Simulation summary

Mg-Y-Au-Cu compound MgYAuCu in No. 216
functional: r2SCAN
lattice constant a: 6.769 Å

Cr-Ir compound CrIr<sub>5</sub> in No. 38, (110) surface plane, 6.9 Å film
functional: r2SCAN
remark: doubtful
N(E) within ~0.2 eV of E<sub>F</sub>: 1.080 states/eV per atom
electron spin polarization in an energy window around E<sub>F</sub>: 4.76 %
maximum local spin moment: 3.168 Bohr magnetons

Mg-Cu compound MgCu<sub>5</sub> in No. 216, Mg-site Zn (Zn<sub>Mg</sub>), 1 in 4
functional: PBEsol
N(E) within ~0.4 eV of E<sub>F</sub>: 0.336 states/eV per atom

Mg-Ag-In compound Mg<sub>4</sub>AgIn<sub>5</sub>, thin film exposing the (110) face, about 9 Å thick, with Ga for the outermost In
functional: r2SCAN
workfunction: 3.9 eV

ZnSnSb<sub>2</sub> (zinc tin antimonide) in No. 122, Zn-site Si (Si<sub>Zn</sub>), 1 in 8
functional: r2SCAN0
remark: doubtful
total magnetization of the cell: 0.000 Bohr magnetons

ordered Ba<sub>0.75</sub>Ca<sub>0.25</sub>Te<sub>0.5</sub>Se<sub>0.5</sub> in No. 65
functional: r2SCAN
atomic volume: 38 A^3/atom

Cu-Pd-Ag compound CuPd<sub>7</sub>Ag<sub>10</sub> in No. 2, close pair
functional: optB88-vdW
N(E) within ~0.4 eV of E<sub>F</sub>: 0.368 states/eV per atom

Pb<sub>2</sub>CGe in No. 160, (11-20) surface plane, 4.0 Å film
functional: r2SCAN
mean nearest-neighbor separation: 2.338 Å
film thickness (nucleus to nucleus): 3.285 Å
closest atom–atom distance: 2.197 Å

ordered Ca<sub>2</sub>IrRhAl<sub>0.5</sub>Ga<sub>0.5</sub> in No. 5
functional: HSE06
formation enthalpy: -0.7 eV atom⁻¹

Co2FeSi in Fm-3m, Zn substituting for Si, 1 in 8
functional: AM05
remark: doubtful: it includes the strain energy of another functional's geometry
substitution energy: 0.9 eV

RbBrF2 in R-3m, (11-20) surface, 9.1 Å film
functional: optB88-vdW
valence band maximum below the vacuum level: 6.2 eV

TiO<sub>2</sub> (titania) in No. 87
functional: DD-PBE0
calculated widest band gap in the vicinity of the Fermi level: 3.235 eV
calculated highest occupied to lowest unoccupied eigenvalue gap: 3.235 eV
expt.: TiO2 (phase not stated): band gap 3.0 eV (bulk)

Nb2Ru2CN in Imma
functional: HSE06
atomic volume: 12 A^3/atom

yttrium indium sulfide (Y<sub>3</sub>InS) in No. 63, S-site Se (Se<sub>S</sub>), 1 in 6
functional: r2SCAN+SOC
remark: doubtful: it includes the strain energy of another functional's geometry
substitution energy: 0.8 eV

La4SbP2Se in P2/m
functional: PBEsol
N(E) within ~0.4 eV of E<sub>F</sub>: 0.313 states/eV per atom

KFeCl4 in P21/c, (001) surface, 9.7 Å film
functional: HSE06
calculated energy gap: 3.6 eV